Calculated properties

| Formula | Space group | Method | Result |
|---|---|---|---|
| Ga₆SnTe₁₀ | C2, monoclinic | r²SCAN+rVV10 | Te 5s orbital occupancy per atom 1.7; centre of gravity of the occupied Te 5s states with respect to the top of the valence band -11.02 eV; Te 5p orbital occupancy per atom 4.2; centre of gravity of the occupied Te 5p states with respect to the top of the valence band -2.65 eV |
| K₂USb₂S₆ | C2/m, monoclinic | r²SCAN+rVV10 | closest U–S contact distance 2.68 angstrom; closest Sb–S contact distance 2.70 angstrom; closest K–S contact distance 3.18 angstrom |